First-principles data

DFT-PBEsol gives Ti2CoCu [P4/mmm] a net magnetic moment of 0.09 μB/atom.